First-principles data

Q: What does rev-vdW-DF2//r²SCAN+rVV10 give for the reaction O-H* + GaCl3 → O-GaCl2* + HCl at a full inhibitor layer of (dimethylamino)trimethylsilane (bound by SiMe3(NMe2) + H* → SiC3H9* + C2H7N; 2.5 per nm²) on OH-terminated amorphous HfO$_{2}$ (6.7 OH nm⁻²) (1.19 nm² supercell) (remark: not checked against measurements; one patch of a glass that a learned potential made)?
A: The overall energy change of reaction from isolated reactants to isolated products is -0.36 eV.